DFT results

- SnO (tin(II) oxide) (Cmce), at 6 GPa: GLLB-SC electron effective mass 0.26 electron masses
- CdAl₂O₄ (cadmium aluminum oxide) (R3m): PBEsol electron effective mass 0.33 electron masses
- SnBa₂Te₃ (P3̄m1): LDA electron effective mass 0.24 electron masses
- RbKHfCl6 (I-4): LDA electron effective mass 1.93 electron masses
- Al₃GaSc₃N₇ (R3m): PBEsol electron effective mass 0.43 electron masses
- MnCaNa₂P₂O₈ (P3̄m1): r2SCAN electron effective mass 0.89 electron masses
- urea (CH₄N₂O) (P4̄2₁m), at 2 GPa: HSE06+D3 electron effective mass 0.78 electron masses
- C24H18NPS (P-1), at 2 GPa: rVV10 electron effective mass 3.44 electron masses
- AuCs₅O₂Se (P4/mmm): LDA electron effective mass 0.90 electron masses
- SrBaSbBr (R3m): r2SCAN+rVV10+SOC electron effective mass 0.41 electron masses
- Al₃GaP₂Sb₂ (Amm2): LDA electron effective mass 0.11 electron masses
- W₂AlCuO₈ (P3̄m1): r2SCAN electron effective mass 2.21 electron masses
- Ba2SnO2Te2 (P21/m): LAK electron effective mass 0.57 electron masses
- Bi₂OS₂ (P4/nmm), -2.25% biaxial strain in the (001) plane: rev-vdW-DF2 electron effective mass 0.22 electron masses
- H₅NCl₂ (Imm2), +5.4% shear strain between [010] and [001]: r2SCAN+rVV10 electron effective mass 0.46 electron masses
- C₃₀H₁₈ (P2₁/c): LDA (remark: doubtful) electron effective mass 2.66 electron masses